Computed values

DFT-r2SCAN run on thallium scandium indium oxide (Tl2ScInO6) (R3) finished: effective hole mass parallel to the ab plane = 2.8 m_0, c-axis hole mass m_h,c = 6.4 m_0